{"compound": "rhombohedral RuLaBa₂O₆", "space_group": "R3̄, no. 148", "system": "sodium atom occupying a barium lattice site, 1 in 6", "method": "r2SCAN meta-GGA", "remark": "not the ground state; doubtful: a label or description may not fit the structure that was computed", "mean dopant-site bond length (CN = 9) [Å]": 2.879}